Calculated properties

RuAsTe (space group P21/c)
functional: HSE06
high-frequency relative permittivity: 16.0
real part of the refractive index: 3.99
refractive index anisotropy (Δn): 0.332
below-gap reflectance: 0.359
high-frequency polarizability α_∞: 11.9 Å³ per formula unit

La4N2S3 (space group Pnnm)
functional: HSE06
high-frequency relative permittivity: 5.94
real part of the refractive index: 2.44
refractive index anisotropy (Δn): 0.049
below-gap reflectance: 0.175
high-frequency polarizability α_∞: 31.9 Å³ per formula unit

DyTiO3Cl (space group C2/m)
functional: HSE06
high-frequency relative permittivity: 4.03
real part of the refractive index: 2.01
refractive index anisotropy (Δn): 0.099
below-gap reflectance: 0.112
high-frequency polarizability α_∞: 10.7 Å³ per formula unit

Sr2Ru3O10 (space group P-1)
functional: r2SCAN and PBEsol+U
remark: has imaginary modes
high-frequency relative permittivity: 9.48
real part of the refractive index: 3.08
refractive index anisotropy (Δn): 1.052
below-gap reflectance: 0.260
high-frequency polarizability α_∞: 35.1 Å³ per formula unit
largest ω_LO among the polar modes: 764 1/cm